First-principles data

We ran DFT-PBE on D8m pentamolybdenum trisilicide ((001) plane strained biaxially by -0.5%) and found that its DOS within ~0.4 eV of E<sub>F</sub> is 0.657 states/eV per atom, its strain energy E<sub>s</sub> is 1.234 meV/atom and its ⟨σ<sub>∥</sub>⟩ (tension positive) is -2.532 GPa.

When VZrHfN<sub>3</sub> (P-3m1, trigonal) (ordering with P-3m1 symmetry, 33% of pairs unlike) is calculated with WC, the DOS within ~0.4 eV of E<sub>F</sub> is 0.540 states/eV per atom.

When GaTaTe4 (P2/m) (on the lattice of GaVTe4) is calculated with PBE+D3(BJ), the DOS within ~0.4 eV of E<sub>F</sub> is 0.448 states/eV per atom.

We ran DFT-PBEsol on FeCo (Fd-3m, cubic) (remark: doubtful) and found that its DOS within ~0.4 eV of E<sub>F</sub> is 1.435 states/eV per atom.

We ran DFT (LDA) on Pb<sub>3</sub>Ba (R-3m, rhombohedral) (+2% [0001] uniaxial strain, lateral dimensions fixed) and found that its DOS within ~0.4 eV of E<sub>F</sub> is 0.484 states/eV per atom, its strain energy E<sub>s</sub> is 2.772 meV/atom and its uniaxial normal stress (compression negative) is 1.490 GPa.

When α-molybdenum digermanide (+3.6% [100] uniaxial strain, lateral dimensions fixed) is calculated with DFT-PBE, the DOS within ~0.4 eV of E<sub>F</sub> is 0.169 states/eV per atom.

We ran PBE+D3(BJ) on Bi<sub>3</sub>Te<sub>2</sub>O (P-3m1, trigonal) and found that its DOS within ~0.4 eV of E<sub>F</sub> is 0.337 states/eV per atom, its arithmetic mean of the Voigt and Reuss shear moduli is 15.23 GPa, its E<sub>Hill</sub> is 41.64 GPa, its C11 is 78.51 GPa, its C12 is 57.38 GPa and its C13 is 30.50 GPa.

We ran DFT-PBE on NiCo<sub>3</sub>Si<sub>8</sub> (Cmmm, orthorhombic) (+4.5% [100] uniaxial strain, lateral dimensions fixed) and found that its DOS within ~0.4 eV of E<sub>F</sub> is 0.305 states/eV per atom, its strain energy E<sub>s</sub> is 21.46 meV/atom and its uniaxial normal stress (compression negative) is 11.31 GPa.

We ran DFT-r2SCAN on Sn<sub>4</sub>RuMg (I4/mcm, tetragonal) (remark: doubtful) and found that its DOS within ~0.4 eV of E<sub>F</sub> is 0.207 states/eV per atom.

When Ta2PAsO10 (Pm) (at 10 GPa) is calculated with DFT (LDA) (remark: doubtful), the DOS within ~0.4 eV of E<sub>F</sub> is 0.075 states/eV per atom.

When AuO2 (Fd-3m) is calculated with DFT-r2SCAN (remark: doubtful), the DOS within ~0.4 eV of E<sub>F</sub> is 0.837 states/eV per atom.

When WV<sub>8</sub>Ta<sub>3</sub> (R3m, rhombohedral) (+2.4% equibiaxial strain in (0001), other strain components zero) is calculated with LAK, the DOS within ~0.4 eV of E<sub>F</sub> is 0.775 states/eV per atom.

When TaBi2SbO10 (P4mm) is calculated with DFT-PBE, the DOS within ~0.4 eV of E<sub>F</sub> is 0.253 states/eV per atom.

We ran rVV10 on pyrite-type palladium diselenide ((001) plane strained biaxially by +3%) and found that its DOS within ~0.4 eV of E<sub>F</sub> is 0.564 states/eV per atom, its strain energy E<sub>s</sub> is 7.796 meV/atom and its ⟨σ<sub>∥</sub>⟩ (tension positive) is 2.258 GPa.

We ran DFT-PBEsol on HfVO4 (Pmc21) and found that its DOS within ~0.4 eV of E<sub>F</sub> is 0.227 states/eV per atom, its electron spin polarization in an energy window around E<sub>F</sub> is 76.27 % and its maximum site-projected spin moment is 0.728 μ_B.

We ran r2SCAN+D3(BJ)-ATM on Nb<sub>2</sub>Ta<sub>2</sub>S<sub>5</sub>Te<sub>3</sub> (Cm, monoclinic) (remark: doubtful) and found that its DOS within ~0.4 eV of E<sub>F</sub> is 0.679 states/eV per atom.

When spinel nickel cobalt sulfide (uniaxial [001] strain of -1.5%) is calculated with DFT-PBEsol, the DOS within ~0.4 eV of E<sub>F</sub> is 0.516 states/eV per atom, the strain energy E<sub>s</sub> is 1.780 meV/atom and the uniaxial normal stress (compression negative) is -2.566 GPa.

When VNbO<sub>4</sub> (I4<sub>1</sub>md, tetragonal) (-4.5% [001] uniaxial strain, lateral dimensions fixed) is calculated with DFT-PBE, the DOS within ~0.4 eV of E<sub>F</sub> is 0.392 states/eV per atom, the electron spin polarization in an energy window around E<sub>F</sub> is 45.26 % and the maximum site-projected spin moment is 1.409 μ_B.

When HfSi<sub>2</sub>Ge<sub>3</sub> (Cm, monoclinic) is calculated with DFT-PBEsol, the DOS within ~0.4 eV of E<sub>F</sub> is 0.314 states/eV per atom.

We ran LAK on Ni<sub>2</sub>PtFe (Pmm2, orthorhombic) (uniaxial [100] strain of -0.75%) and found that its DOS within ~0.4 eV of E<sub>F</sub> is 0.524 states/eV per atom, its electron spin polarization in an energy window around E<sub>F</sub> is -51.88 % and its maximum site-projected spin moment is 3.425 μ_B.

When Bi2Te (P-3m1) (-0.75% biaxial strain in the (0001) plane) is calculated with DFT (LDA) (remark: doubtful), the DOS within ~0.4 eV of E<sub>F</sub> is 0.489 states/eV per atom.

We ran DFT-PBE on NbWAl2N4 (P3m1, trigonal) and found that its DOS within ~0.4 eV of E<sub>F</sub> is 0.543 states/eV per atom.

When Mo<sub>3</sub>VGe<sub>4</sub>Si<sub>4</sub> (Imm2, orthorhombic) is calculated with DFT-PBEsol, the DOS within ~0.4 eV of E<sub>F</sub> is 0.288 states/eV per atom.

We ran DFT (LDA) on MoHfN<sub>2</sub> (P3m1, trigonal) and found that its DOS within ~0.4 eV of E<sub>F</sub> is 0.363 states/eV per atom.